Simulation summary

TlBa5I4 (space group I4/m); r2SCAN+rVV10; mean atoms-in-molecules (AIM) charge on Tl: -2.20 e; mean atoms-in-molecules (AIM) charge on Ba: 1.22 e; mean atoms-in-molecules (AIM) charge on I: -0.97 e
HfMnB₄ (space group #191); DFT-r2SCAN; mean atoms-in-molecules (AIM) charge on Hf: 1.67 e; mean atoms-in-molecules (AIM) charge on Mn: 0.99 e; mean atoms-in-molecules (AIM) charge on B: -0.67 e
SrPd₄B (space group #62); DFT-r2SCAN; mean atoms-in-molecules (AIM) charge on Sr: 1.39 e; mean atoms-in-molecules (AIM) charge on Pd: -0.40 e; mean atoms-in-molecules (AIM) charge on B: 0.21 e
Ta₃W₂Mo (space group #123); DFT-r2SCAN; mean atoms-in-molecules (AIM) charge on Ta: 0.65 e; mean atoms-in-molecules (AIM) charge on W: -0.71 e; mean atoms-in-molecules (AIM) charge on Mo: -0.53 e
Rh₃Pt₁₂Zn (space group #123); DFT-r2SCAN; mean atoms-in-molecules (AIM) charge on Rh: 0.29 e; mean atoms-in-molecules (AIM) charge on Pt: -0.14 e; mean atoms-in-molecules (AIM) charge on Zn: 0.81 e
Zr₄CAs₂N (space group #164); DFT-r2SCAN; mean atoms-in-molecules (AIM) charge on Zr: 1.77 e; mean atoms-in-molecules (AIM) charge on C: -2.17 e; mean atoms-in-molecules (AIM) charge on As: -1.48 e; mean atoms-in-molecules (AIM) charge on N: -1.96 e
Eu5(BO3)3Cl (space group C2221); DFT-r2SCAN; mean atoms-in-molecules (AIM) charge on Eu: 1.61 e; mean atoms-in-molecules (AIM) charge on B: 2.39 e; mean atoms-in-molecules (AIM) charge on O: -1.60 e; mean atoms-in-molecules (AIM) charge on Cl: -0.83 e
Pt₈Cu₂Ga (space group #12); DFT-r2SCAN; mean atoms-in-molecules (AIM) charge on Pt: -0.23 e; mean atoms-in-molecules (AIM) charge on Cu: 0.43 e; mean atoms-in-molecules (AIM) charge on Ga: 1.01 e
AuSeCl₇ (space group #14); r2SCAN+rVV10; mean atoms-in-molecules (AIM) charge on Au: 0.84 e; mean atoms-in-molecules (AIM) charge on Se: 1.32 e; mean atoms-in-molecules (AIM) charge on Cl: -0.31 e
SrMnPF (space group #129); DFT-r2SCAN; mean atoms-in-molecules (AIM) charge on Sr: 1.61 e; mean atoms-in-molecules (AIM) charge on Mn: 0.81 e; mean atoms-in-molecules (AIM) charge on P: -1.56 e; mean atoms-in-molecules (AIM) charge on F: -0.87 e
Mg₂PdCuGe₂ (space group #72); DFT-r2SCAN; mean atoms-in-molecules (AIM) charge on Mg: 1.59 e; mean atoms-in-molecules (AIM) charge on Pd: -0.88 e; mean atoms-in-molecules (AIM) charge on Cu: -0.28 e; mean atoms-in-molecules (AIM) charge on Ge: -1.02 e
MgZr (space group Pmmn); DFT-r2SCAN; mean atoms-in-molecules (AIM) charge on Mg: 0.71 e; mean atoms-in-molecules (AIM) charge on Zr: -0.71 e
Ru2ZrSn (space group P4/mmm); DFT-r2SCAN; mean atoms-in-molecules (AIM) charge on Ru: -0.99 e; mean atoms-in-molecules (AIM) charge on Zr: 1.63 e; mean atoms-in-molecules (AIM) charge on Sn: 0.35 e
LaPuNIBr2 (space group C2/m); r2SCAN+rVV10; mean atoms-in-molecules (AIM) charge on La: 1.91 e; mean atoms-in-molecules (AIM) charge on Pu: 1.80 e; mean atoms-in-molecules (AIM) charge on N: -1.68 e; mean atoms-in-molecules (AIM) charge on I: -0.66 e; mean atoms-in-molecules (AIM) charge on Br: -0.68 e
In2NbCl6 (space group P21/c); r2SCAN+rVV10; mean atoms-in-molecules (AIM) charge on In: 0.85 e; mean atoms-in-molecules (AIM) charge on Nb: 2.18 e; mean atoms-in-molecules (AIM) charge on Cl: -0.64 e
La₅Ag₃ (space group #123); DFT-r2SCAN; mean atoms-in-molecules (AIM) charge on La: 0.84 e; mean atoms-in-molecules (AIM) charge on Ag: -1.40 e
CaZrP (space group #129); DFT-r2SCAN; mean atoms-in-molecules (AIM) charge on Ca: 1.35 e; mean atoms-in-molecules (AIM) charge on Zr: 0.66 e; mean atoms-in-molecules (AIM) charge on P: -2.02 e
K₆MoP₄ (space group #186); r2SCAN+rVV10; mean atoms-in-molecules (AIM) charge on K: 0.76 e; mean atoms-in-molecules (AIM) charge on Mo: 1.00 e; mean atoms-in-molecules (AIM) charge on P: -1.39 e
Fe₃Sn (space group #139); DFT-r2SCAN; mean atoms-in-molecules (AIM) charge on Fe: 0.03 e; mean atoms-in-molecules (AIM) charge on Sn: -0.10 e
CsKCa₂Bi₂ (space group #99); r2SCAN+rVV10; mean atoms-in-molecules (AIM) charge on Cs: 0.66 e; mean atoms-in-molecules (AIM) charge on K: 0.77 e; mean atoms-in-molecules (AIM) charge on Ca: 1.35 e; mean atoms-in-molecules (AIM) charge on Bi: -2.07 e
Sc2MgZnGa2 (space group P-6m2); DFT-r2SCAN; mean atoms-in-molecules (AIM) charge on Sc: 1.41 e; mean atoms-in-molecules (AIM) charge on Mg: 1.44 e; mean atoms-in-molecules (AIM) charge on Zn: -0.47 e; mean atoms-in-molecules (AIM) charge on Ga: -1.90 e
MgZn2Ga3 (space group Cmmm); DFT-r2SCAN; mean atoms-in-molecules (AIM) charge on Mg: 1.59 e; mean atoms-in-molecules (AIM) charge on Zn: -0.13 e; mean atoms-in-molecules (AIM) charge on Ga: -0.44 e
Cs3RbCr2O8 (space group P-3m1); DFT-r2SCAN; mean atoms-in-molecules (AIM) charge on Cs: 0.90 e; mean atoms-in-molecules (AIM) charge on Rb: 0.88 e; mean atoms-in-molecules (AIM) charge on Cr: 2.17 e; mean atoms-in-molecules (AIM) charge on O: -0.99 e
Ca₃PbBr₆Cl₂ (space group #12); r2SCAN+rVV10; mean atoms-in-molecules (AIM) charge on Ca: 1.59 e; mean atoms-in-molecules (AIM) charge on Pb: 1.19 e; mean atoms-in-molecules (AIM) charge on Br: -0.72 e; mean atoms-in-molecules (AIM) charge on Cl: -0.82 e
YNiPdSn (space group #216); DFT-r2SCAN; mean atoms-in-molecules (AIM) charge on Y: 1.65 e; mean atoms-in-molecules (AIM) charge on Ni: -0.59 e; mean atoms-in-molecules (AIM) charge on Pd: -0.94 e; mean atoms-in-molecules (AIM) charge on Sn: -0.12 e
Ba₂RhCu₃Sb₄ (space group #115); DFT-r2SCAN; mean atoms-in-molecules (AIM) charge on Ba: 1.27 e; mean atoms-in-molecules (AIM) charge on Rh: -0.64 e; mean atoms-in-molecules (AIM) charge on Cu: -0.11 e; mean atoms-in-molecules (AIM) charge on Sb: -0.39 e
Tl₂MgCdBr₆ (space group #148); r2SCAN+rVV10; mean atoms-in-molecules (AIM) charge on Tl: 0.73 e; mean atoms-in-molecules (AIM) charge on Mg: 1.72 e; mean atoms-in-molecules (AIM) charge on Cd: 1.12 e; mean atoms-in-molecules (AIM) charge on Br: -0.72 e
La2CoNi (space group R3m); r2SCAN+rVV10; mean atoms-in-molecules (AIM) charge on La: 0.87 e; mean atoms-in-molecules (AIM) charge on Co: -0.83 e; mean atoms-in-molecules (AIM) charge on Ni: -0.90 e
Au₇In₂Ga₂ (space group #12); DFT-r2SCAN; mean atoms-in-molecules (AIM) charge on Au: -0.46 e; mean atoms-in-molecules (AIM) charge on In: 0.86 e; mean atoms-in-molecules (AIM) charge on Ga: 0.74 e
C₁₁H₁₉N₃O₃ (space group #1); r2SCAN+rVV10; mean atoms-in-molecules (AIM) charge on C: 0.54 e; mean atoms-in-molecules (AIM) charge on H: 0.09 e; mean atoms-in-molecules (AIM) charge on O: -1.27 e; mean atoms-in-molecules (AIM) charge on N: -1.30 e
Rb₃In₂Sb₃ (space group #63); r2SCAN+rVV10; mean atoms-in-molecules (AIM) charge on Rb: 0.73 e; mean atoms-in-molecules (AIM) charge on In: 0.34 e; mean atoms-in-molecules (AIM) charge on Sb: -0.96 e
Sr₂CmO₄ (space group #55); DFT-r2SCAN; mean atoms-in-molecules (AIM) charge on Sr: 1.58 e; average QTAIM charge on Cm: 2.22 e; mean atoms-in-molecules (AIM) charge on O: -1.34 e